| formula | system | functional | central atom–ligand distance d(P–C) [Å] | distance between the phosphorus and sulfur atoms [Å] | θ(C–P–C) [°] | minimum C-P-S angle [°] | widest angle at phosphorus between P–C and P–S bonds [°] |
|---|---|---|---|---|---|---|---|
| gaseous PMe2(SMe) | name: (methanethiolato)dimethylphosphine | ωB97X-D3(BJ) | 1.839 | 2.104 | 99 | 99 | 101 |